At the r²SCAN level, the point defect Fe_{Ni} in Ta-Ni compound Ta₃Ni [Pm3̄n, #223] (1 of 8 replaced) shows a substitution energy of 0.43 eV.
According to MACE-MPA-0+D3(BJ) (machine-learned potential), the point defect Se_{Zn} in copper zinc tin sulfide Cu₂ZnSnS₄ [I4̄, #82] (1 of 4 replaced) has a substitution energy of 2.83 eV.
At the r²SCAN level, the point defect Ag_{Cu} (7-fold site) in Sr-Cu-Bi compound SrCuBi [R3m, #160] (1 of 8 replaced) shows a substitution energy of -0.11 eV.
At the MS0 level, the point defect W_{Mo} in Ti-Mo-Pd compound Ti₂MoPd [P4/mmm, #123] (1 of 8 replaced) (remark: doubtful: it includes the strain energy of another functional's geometry) shows a substitution energy of 0.28 eV.